Simulation summary

Crystal & Symmetry & Theory & Remark & Result \\
\hline
PbAl₂S₄ & I422, No. 97 & HISS & - & calculated smallest direct gap 3.658 eV; hole mass (harmonic mean over directions) 1.036 m_e; shear modulus (Hill average) 24.65 GPa; Young's modulus (Hill average) 62.48 GPa; elastic constant C11 63.42 GPa; elastic constant C12 31.38 GPa \\
Ca₂LaFeO₆ & Fm3̄m, No. 225 & PBEsol+DMFT & not the ground state & calculated band gap 2.02 eV \\